Simulation summary

Within r²SCAN-L, Mg2LaZn3 (P6/mmm, No. 191) is found to have a volume of 20.2 Å3/atom.

BaMg2AgGa (I4mm) was studied in r²SCAN, where its volume equals 26.3 Å3/atom.

Ba2Ag2Cd2S5 (C2/m, No. 12) was studied in HISS, where its hole conductivity effective mass (directional harmonic mean) equals 0.601 m_0.

Fe2CoPt3 (P2/m) was studied in PET-OMat-S (machine-learned potential), where its volume equals 13.8 Å3/atom.

Ti2NiAl8 (P4/mmm, No. 123) (on the lattice of Zr2NiAl8) was studied in r²SCAN, where its ab-plane electron-phonon resistivity at room temperature equals 30.96 μΩ·cm, its e-ph resistivity at room temperature (I ∥ c) equals 61.52 μΩ·cm, its λ equals 0.477 and its conduction-electron mean free path at room temperature equals 4.848 nm.

Mg4GaNbO8 (F-43m, No. 216) was studied in r²SCAN (remark: without LO-TO splitting), where its maximum zone-center phonon frequency (no LO-TO splitting) equals 836 cm-1.

Ca2PtNiGe2 (P-4m2) was studied in AM05, where its volume equals 19.7 Å3/atom.

Ti4AgAl5 (P4/mmm, No. 123) was studied in HSE06, where its calculated band gap Eg equals 0.00 eV.

Within r²SCAN, CsK2Rb2F5 (C2/m) (-3% uniaxial strain along [001]) is found to have a lowest optical-branch frequency at the BZ center (negative for an imaginary mode) of 51.23 cm-1, an average electronic part of the relative permittivity of 2.075 and a n_avg (long-wavelength limit, mean over directions) of 1.440.

LiScAlBiO6 (R3, No. 146) was studied in LDA (remark: doubtful: it includes the strain energy of another functional's geometry), where its E_mix (ref. LiSc2BiO6 and LiAl2BiO6, both R3) equals 17.96 meV per atom.

LuInSe2 (R3m) was studied in HISS, where its calculated minimum direct band gap equals 2.490 eV.

Within r²SCAN, NbNiSn (F-43m, No. 216) (at 1.5 GPa) is found to have a density of states within about 0.2 eV of the Fermi energy of 1.138 states/eV per atom and an average Fermi velocity of 2.419 10⁵ m/s.

InGa4Sb5 (Imm2) was studied in PET-MAD-S 1.6+D3(BJ) (machine-learned potential), where its volume equals 29.5 Å3/atom.

Within GGA-PBEsol, Ba2InAsO6 (Fm-3m, No. 225) (remark: without LO-TO splitting) is found to have a maximum zone-center phonon frequency (no LO-TO splitting) of 708 cm-1.

Within HSE06, iron disilicide (P4_2/mnm, No. 136) is found to have a lowest optical-branch frequency at the BZ center (negative for an imaginary mode) of 150.5 cm-1.

Within r²SCAN, MgYIr2Ga2 (P-3m1, No. 164) is found to have a density of states within about 0.2 eV of the Fermi energy of 0.245 states/eV per atom, a direction-averaged Drude plasma frequency of 3.782 eV, an in-plane Drude plasma frequency of 4.415 eV, an intraband plasma energy for polarisation parallel to the c axis of 1.982 eV, a ⟨ρλ⟩ (orientational average) of 24.67 10⁻¹⁶ Ω m² and a basal-plane resistivity scaling figure of merit (ρ0λ) of 18.68 10⁻¹⁶ Ω m².